single N<sub>2</sub> molecule on suspended single-layer h-BN containing a one-ring, six-atom vacancy with 6 singly H-terminated edge atoms, translocation transition state / r²SCAN+rVV10 (remark: within the noise) / imaginary wavenumber along the path with the sheet held still 99 cm-1